[MS-B86bl] rhombohedral La6MoO12 [R-3, rhombohedral]: volume = 16.1 Å³/atom
[HSEsol] monoclinic Ga3AlAsSb2P [Pm, monoclinic]: volume = 24.4 Å³/atom
[vdW-DF3-opt2] B3 beryllium sulfide: volume = 14.3 Å³/atom
[WC] cubic LiScPtSi [F-43m, cubic], under biaxial strain of +2% in the (001) plane: volume = 14.9 Å³/atom